Task: estimate the PBEsol result for AlCu5 (space group P2/m, No. 10) (cell parameters taken from NiCu5).
Answer: density of states within about 0.2 eV of the Fermi level 0.299 states/eV per atom